We ran DFT-PBE on Sc1 Ti1 (P-6m2) and found that its density is 3.75 g/cm³, its energy above competing phases is 98 meV/atom, its cohesive energy is 4.60 eV/atom and its states at Fermi level is 1.59 per eV per atom.
We ran DFT-PBEsol on Al1 Ca1 Si1 (C2/m) and found that its density is 2.29 g/cm³ and its states at Fermi level is 0.07 per eV per atom.
When Be1 P1 Si1 (R-3m) is calculated with DFT-r2SCAN, the density is 2.27 g/cm³, the energy above competing phases is 125 meV/atom and the cohesive energy is 4.13 eV/atom.
We ran r²SCAN+rVV10 on Br2 I4 Pd1 Tl2 (P21/c) and found that its density is 6.55 g/cm³, its energy above competing phases is 14 meV/atom and its cohesive energy is 2.50 eV/atom.